Computed values

crystal; system; method; remark; result
beta-GaLiO2; (100) surface, d_slab = 5.4 Å; LDA; -; VBM depth below vacuum 6.30 eV
4H(b)-TaSe2; 2D sheet, 2L; r²SCAN; doubtful; work function φ 5.53 eV